Computed values

* rhombohedral LaAlO3 (R-3c), interstitial F: HSE nearest-neighbour F–Al distance, charge state +1 1.93 angstrom, nearest-neighbour F–Al distance, charge state -1 2.05 angstrom